DFT results

Q: What does r²SCAN+rVV10 give for a Mg atom (bonded to 2 C, and to 4 Mo of the surface) of intact adsorbed MgCp2 on bare Mo(110) (coverage 0.89 per nm²) (remark: partly dissociated, with a bond stretched by over 18%)?
A: The bond length Mg-C is 2.26 Å, the shortest bond length Mg-Mo (to the surface) is 2.80 Å, the longest bond length Mg-Mo (to the surface) is 3.00 Å and the height above the adsorbate-free surface's top heavy atom is 2.2 Å.